trigonal SmCaNaBr6 (P-31c) by HSE06 (remark: 4f levels left out) -> computed Eg 5.13 eV
monoclinic C4H10INO (P21/c) by r2SCAN+rVV10 -> computed Eg 4.93 eV
Cs2KNiBr6 (P-3m1) by HSE06 -> computed Eg 0.00 eV
AgRhF5 (C2/c) by r2SCAN -> computed Eg 0.12 eV